Calculated properties

We ran r2SCAN on Ag₂Al₂STe₃ (C2, monoclinic) and found that its cell length a is 12.99 Å, its unit-cell edge length b is 6.283 Å and its c-axis length is 6.157 Å.